Simulation summary

CaCoSb2 (P4/nmm), at 8 GPa
functional: PBEsol+DMFT
long-time d-shell moment in the paramagnet (maximum over sites): 0.369 Bohr magnetons
maximum short-time (τ = 0) d-shell moment: 1.382 Bohr magnetons
quasiparticle mass enhancement: 1.590

tetragonal AlCrRh<sub>4</sub>Ga<sub>2</sub> (P4/mmm, no. 123), at p = 9 GPa
functional: PBEsol+DMFT
long-time d-shell moment in the paramagnet (maximum over sites): 3.372 Bohr magnetons
maximum short-time (τ = 0) d-shell moment: 3.616 Bohr magnetons

FeSi-type RuSi (P213), +1.5% biaxial strain in the (111) plane
functional: PBEsol+DMFT
long-time d-shell moment in the paramagnet (maximum over sites): 0.046 Bohr magnetons
maximum short-time (τ = 0) d-shell moment: 1.425 Bohr magnetons

tetragonal Ba<sub>2</sub>CaCu<sub>2</sub>Tl<sub>2</sub>O<sub>8</sub> (I4/mmm, no. 139)
functional: PBEsol+DMFT
long-time d-shell moment in the paramagnet (maximum over sites): 0.128 Bohr magnetons
maximum short-time (τ = 0) d-shell moment: 0.726 Bohr magnetons
quasiparticle mass enhancement: 1.424

cubic Ti<sub>3</sub>W<sub>5</sub> (Im-3m, no. 229)
functional: PBEsol+DMFT
long-time d-shell moment in the paramagnet (maximum over sites): 0.144 Bohr magnetons
maximum short-time (τ = 0) d-shell moment: 1.596 Bohr magnetons
quasiparticle mass enhancement: 1.062

trigonal Cr<sub>4</sub>ZrSe<sub>8</sub> (P-3m1, no. 164)
functional: PBEsol+DMFT
long-time d-shell moment in the paramagnet (maximum over sites): 3.037 Bohr magnetons
maximum short-time (τ = 0) d-shell moment: 3.301 Bohr magnetons

La2NiLiSi4 (Amm2)
functional: PBEsol+DMFT
long-time d-shell moment in the paramagnet (maximum over sites): 0.018 Bohr magnetons
maximum short-time (τ = 0) d-shell moment: 0.981 Bohr magnetons
quasiparticle mass enhancement: 1.054

TiMoS2Se2 (P3m1), -1.5% uniaxial strain along [11-20]
functional: PBEsol+DMFT
long-time d-shell moment in the paramagnet (maximum over sites): 0.038 Bohr magnetons
maximum short-time (τ = 0) d-shell moment: 1.751 Bohr magnetons
quasiparticle mass enhancement: 1.090

rhombohedral NiPbH<sub>6</sub> (R-3m, no. 166)
functional: PBEsol+DMFT
long-time d-shell moment in the paramagnet (maximum over sites): 0.003 Bohr magnetons
maximum short-time (τ = 0) d-shell moment: 0.926 Bohr magnetons

L12 TiCo3 (Pm-3m)
functional: PBEsol+DMFT
long-time d-shell moment in the paramagnet (maximum over sites): 0.343 Bohr magnetons
maximum short-time (τ = 0) d-shell moment: 1.617 Bohr magnetons
quasiparticle mass enhancement: 1.635

orthorhombic TiPt<sub>3</sub>Al<sub>5</sub> (Imm2, no. 44)
functional: PBEsol+DMFT
long-time d-shell moment in the paramagnet (maximum over sites): 0.213 Bohr magnetons
maximum short-time (τ = 0) d-shell moment: 1.586 Bohr magnetons
quasiparticle mass enhancement: 1.085

monoclinic CuMn<sub>2</sub>Se<sub>4</sub> (C2/m, no. 12)
functional: PBEsol+DMFT
long-time d-shell moment in the paramagnet (maximum over sites): 3.666 Bohr magnetons
maximum short-time (τ = 0) d-shell moment: 3.830 Bohr magnetons

tetragonal Y<sub>2</sub>RuZnC (P4/mmm, no. 123), (100) biaxial strain, ε = -1%
functional: PBEsol+DMFT
long-time d-shell moment in the paramagnet (maximum over sites): 0.062 Bohr magnetons
maximum short-time (τ = 0) d-shell moment: 1.515 Bohr magnetons
quasiparticle mass enhancement: 1.042

tetragonal FeIr<sub>2</sub>Al<sub>4</sub> (P4/mmm, no. 123)
functional: PBEsol+DMFT
long-time d-shell moment in the paramagnet (maximum over sites): 0.211 Bohr magnetons
maximum short-time (τ = 0) d-shell moment: 1.609 Bohr magnetons
quasiparticle mass enhancement: 1.190

hexagonal BaSrRu<sub>2</sub>O<sub>6</sub> (P6<sub>3</sub>/mmc, no. 194), at p = 6 GPa
functional: PBEsol+DMFT
long-time d-shell moment in the paramagnet (maximum over sites): 0.651 Bohr magnetons
maximum short-time (τ = 0) d-shell moment: 1.637 Bohr magnetons
quasiparticle mass enhancement: 1.744

hcp ruthenium (P6<sub>3</sub>/mmc, no. 194), -1.5% [11-20] uniaxial strain
functional: PBEsol+DMFT
long-time d-shell moment in the paramagnet (maximum over sites): 0.090 Bohr magnetons
maximum short-time (τ = 0) d-shell moment: 1.582 Bohr magnetons
quasiparticle mass enhancement: 1.183

orthorhombic Ni<sub>2</sub>Se (Cmcm, no. 63), -2% [001] uniaxial strain
functional: PBEsol+DMFT
long-time d-shell moment in the paramagnet (maximum over sites): 0.166 Bohr magnetons
maximum short-time (τ = 0) d-shell moment: 1.039 Bohr magnetons
quasiparticle mass enhancement: 1.571

1T-niobium diselenide (P-3m1, no. 164), +2.4% [1-100] uniaxial strain
functional: PBEsol+DMFT
long-time d-shell moment in the paramagnet (maximum over sites): 0.184 Bohr magnetons
maximum short-time (τ = 0) d-shell moment: 1.708 Bohr magnetons
quasiparticle mass enhancement: 1.134

monoclinic NiSbSe<sub>4</sub> (C2/m, no. 12)
functional: PBEsol+DMFT
long-time d-shell moment in the paramagnet (maximum over sites): 0.211 Bohr magnetons
maximum short-time (τ = 0) d-shell moment: 1.106 Bohr magnetons
quasiparticle mass enhancement: 1.178

monoclinic Ni<sub>3</sub>Bi<sub>2</sub>Te<sub>2</sub> (C2/m, no. 12)
functional: PBEsol+DMFT
long-time d-shell moment in the paramagnet (maximum over sites): 0.094 Bohr magnetons
maximum short-time (τ = 0) d-shell moment: 0.977 Bohr magnetons
quasiparticle mass enhancement: 1.235

orthorhombic FeCo<sub>6</sub>Ni<sub>2</sub> (Immm, no. 71)
functional: PBEsol+DMFT
long-time d-shell moment in the paramagnet (maximum over sites): 1.932 Bohr magnetons
maximum short-time (τ = 0) d-shell moment: 2.453 Bohr magnetons

monoclinic Ca<sub>2</sub>NiN<sub>2</sub> (C2/m, no. 12), +0.5% [010] uniaxial strain
functional: PBEsol+DMFT
long-time d-shell moment in the paramagnet (maximum over sites): 0.051 Bohr magnetons
maximum short-time (τ = 0) d-shell moment: 1.043 Bohr magnetons

tetragonal Fe<sub>6</sub>GaTl (P4/mmm, no. 123), (001) biaxial strain, ε = +1.5%
functional: PBEsol+DMFT
long-time d-shell moment in the paramagnet (maximum over sites): 2.196 Bohr magnetons
maximum short-time (τ = 0) d-shell moment: 2.527 Bohr magnetons

Fe2YO (Imma), -1.5% uniaxial strain along [010]
functional: PBEsol+DMFT
remark: doubtful: the result may have an error that comes from the set-up or the analysis
long-time d-shell moment in the paramagnet (maximum over sites): 1.189 Bohr magnetons
maximum short-time (τ = 0) d-shell moment: 2.005 Bohr magnetons
quasiparticle mass enhancement: 2.732